Compound, Space group, Case, Functional, Remark, Result
B2 CoGa, Pm-3m, "Re substituting for Co, 1 in 16", WC, doubtful: it includes the strain energy of another functional's geometry, substitutional energy 1.37 eV
LuAlLa6O2, Pmma, -, PBEsol, -, volume per atom 25.3 A^3/atom
ordered GaTe0.5S0.5, C2/m, -, LDA, -, calculated E_gap 0.58 eV
AuCoS2, R-3m, -, HSE06, -, calculated minimum direct band gap 2.735 eV
NiCu3, R-3m, "platinum dopant on a copper site (Pt_Cu) (site 3 of 4), 16.7% Pt doping", mBEEF, -, DOS within ~0.4 eV of EF 0.715 states/eV per atom
K2Pd3Se4, Fddd, "neutral He interstitial, 36-atom cell, from the pure elements", LDA, doubtful: it includes the strain energy of another functional's geometry, defect formation energy 0.19 eV
MgInGaTe4, I-4, "neutral gallium on the indium site (Ga_In), 35-atom host supercell, chemical potentials taken from the elemental phases", PBEsol, -, defect formation energy 0.03 eV
Au8SiGeO8, P-4, -, PBEsol, doubtful: two programs disagree under PBEsol, θD^el 122.6 K
ZrPtSe2Te2, P3m1, "neutral vacant selenium site (Va_Se) (site 3 of 4), 36-atom host supercell, chemical potentials taken from the elemental phases", r2SCAN+rVV10, -, defect formation energy 3.54 eV
TiCo2P2(11-20) surface, P-3m1, 3.6 Å thick film, PBEsol, -, DOS within ~0.2 eV of EF 1.176 states/eV per atom; degree of spin polarisation around EF -19.87 %; maximum spin magnetic moment on a single atom 0.661 μB
Y3NbRu4, P4/mmm, "cobalt dopant on a ruthenium site (Co_Ru) (8-fold site), 1 out of 16", HSE06, doubtful: it includes the strain energy of another functional's geometry, substitutional energy 0.96 eV
Ca3MgO12, C2, -, HSE06+BSE, -, binding energy of the lowest zero-momentum exciton 2.683 eV
TiSi2, P3212, "Ag substituting for Si, 1 in 18", HSE06, -, substitutional energy 2.80 eV
Ni3AuC, Pm-3m, "gallium dopant on a gold site (Ga_Au), 1 out of 8", PBEsol, -, substitutional energy -1.57 eV
RhCu5(100) surface, Cmmm, 3.7 Å thick film, r2SCAN, -, average nearest-neighbor distance 2.467 Å; slab thickness between the outermost nuclei 1.928 Å; shortest interatomic distance 2.440 Å
Ta3Mo2Cr3N4, P4mm, "neutral Mo vacancy (site 1 of 2), 48-atom cell", PBEsol, -, DOS within ~0.4 eV of EF 0.474 states/eV per atom; degree of spin polarisation around EF 9.94 %; total magnetic moment per cell 6.866 μB; maximum spin magnetic moment on a single atom 1.807 μB